## AuYSrSe3 (#63), substitutional bismuth impurity at the selenium site (6-fold site), substituted fraction x = 1/18
r²SCAN+rVV10 results
theoretical largest eigenvalue gap in the neighborhood of the Fermi level: 0.929 eV
theoretical energy gap between occupied and unoccupied states: 0.000 eV